Calculated properties

We ran PET-OMat-S (machine-learned potential) on VW2 (P21/m) and found that its enthalpy of formation is -0.06 eV/atom. When NbScO4 (P-4m2) is calculated with r²SCAN, the enthalpy of formation is -3.27 eV/atom. We ran MS-PBEl on Ni4Pt3Co (P4/mmm) (remark: doubtful: it includes the strain energy of another functional's geometry) and found that its enthalpy of formation is -0.09 eV/atom. We ran SevenNet-l3i5 (machine-learned potential) on Co8Ru4W2MoNb (I4mm) and found that its enthalpy of formation is -0.02 eV/atom. We ran PET-OMat-S (machine-learned potential) on MoVGaC (P-3m1) and found that its enthalpy of formation is -0.34 eV/atom. We ran r2SCAN+D3(BJ) on ZrO5 (Cmcm) (remark: doubtful) and found that its enthalpy of formation is -1.12 eV/atom. We ran HSE06 on Ru2LaSrGe2 (P4mm) and found that its enthalpy of formation is -0.68 eV/atom. When NiPt2Fe3 (P3m1) is calculated with LDA (remark: doubtful: it includes the strain energy of another functional's geometry), the enthalpy of formation is 0.08 eV/atom. When NiCo2Cu (I-4m2) is calculated with r²SCAN, the enthalpy of formation is 0.07 eV/atom. We ran AM05 on VSi (P213) and found that its enthalpy of formation is -0.56 eV/atom. We ran HSE06 on CaMg2Ge2 (I4/mmm) (remark: doubtful: it includes the strain energy of another functional's geometry) and found that its enthalpy of formation is -0.43 eV/atom. When Ti4PbC3 (P63/mmc) is calculated with PET-OMAD-S (machine-learned potential), the enthalpy of formation is -0.81 eV/atom. We ran mBEEF on Cu5Ag2 (I4/mmm) (remark: doubtful: it includes the strain energy of another functional's geometry) and found that its enthalpy of formation is 0.06 eV/atom. We ran r²SCAN on ScBaSiF (P4/nmm) and found that its enthalpy of formation is -1.95 eV/atom. When PbLaN (P4/nmm) is calculated with optB88-vdW, the enthalpy of formation is -0.96 eV/atom. When HfZrZnCuSn4 (Pmm2) is calculated with MACE-MPA-0 (machine-learned potential), the enthalpy of formation is -0.24 eV/atom. We ran optB88-vdW on Ga4PBi3 (R3m) (remark: doubtful: it includes the strain energy of another functional's geometry) and found that its enthalpy of formation is -0.01 eV/atom. We ran HSE06 on Ti2SiMoC4 (C2/m) and found that its enthalpy of formation is -0.28 eV/atom. We ran LDA on MnCa2I6 (P-31m) and found that its enthalpy of formation is -1.50 eV/atom. We ran r2SCAN+SOC on Pb2KRbSb2 (P3m1) and found that its enthalpy of formation is -0.43 eV/atom. We ran r²SCAN on BaMgNH (P63mc) and found that its enthalpy of formation is -0.60 eV/atom. When IrHf2Ge2 (P4/mbm) is calculated with r²SCAN, the enthalpy of formation is -0.79 eV/atom. When Ni2PdTa3 (P4/mmm) is calculated with rVV10 (remark: doubtful: it includes the strain energy of another functional's geometry), the enthalpy of formation is -0.16 eV/atom. When Cu2HgSnS2Te2 (Fmm2) is calculated with GGA-PBEsol, the enthalpy of formation is -0.18 eV/atom. When Pb2SrCaSe4 (P2/m) is calculated with HSE06, the enthalpy of formation is -1.40 eV/atom. We ran vdW-DF2 on AuAlSe2 (R-3m) and found that its enthalpy of formation is -0.59 eV/atom. We ran r²SCAN on Li2CsAsI6 (R-3) and found that its enthalpy of formation is -1.14 eV/atom. We ran LDA on WNb2VSe8 (Pmm2) (remark: doubtful: it includes the strain energy of another functional's geometry) and found that its enthalpy of formation is -0.75 eV/atom. We ran HSE06 on Ag2MgGeTe4 (Ama2) and found that its enthalpy of formation is -0.37 eV/atom. We ran r2SCAN-L on AgPt2Sc (P4/mmm) and found that its enthalpy of formation is -0.82 eV/atom. We ran GGA-PBEsol on BiSnNi2 (P3m1) and found that its enthalpy of formation is -0.18 eV/atom. We ran MACE-MPA-0 (machine-learned potential) on BiTlInCs (R3m) and found that its enthalpy of formation is -0.18 eV/atom.